Crystal	System	Theory	Result
gaseous HCOCl⁻	doublet, in loosely held pieces, anion of: formyl chloride	ωB97X-D3(BJ)	integrated spin density on the H atom (Hirshfeld partitioning) 0.10; integrated spin density on the Cl atom (Hirshfeld partitioning) 0.04
gaseous SiHCl2Br⁺	doublet, cation of: bromodichlorosilane	ωB97X-D3(BJ)	integrated spin density on the H atom (Hirshfeld partitioning) 0.00; minimum Cl atomic spin population (Hirshfeld) 0.00; maximum Hirshfeld spin population ρs(Cl) 0.31; integrated spin density on the Br atom (Hirshfeld partitioning) 0.68
gaseous CHClBr2⁻	doublet, in loosely held pieces, anion of: dibromochloromethane	ωB97X-D3(BJ)	integrated spin density on the H atom (Hirshfeld partitioning) 0.04; integrated spin density on the Cl atom (Hirshfeld partitioning) 0.15; minimum Br atomic spin population (Hirshfeld) 0.00; maximum Hirshfeld spin population ρs(Br) 0.14
gaseous SiHF2Br⁻	doublet, anion of: bromodifluorosilane	ωB97X-D3(BJ)	integrated spin density on the H atom (Hirshfeld partitioning) 0.05; minimum F atomic spin population (Hirshfeld) 0.03; maximum Hirshfeld spin population ρs(F) 0.09; integrated spin density on the Br atom (Hirshfeld partitioning) 0.20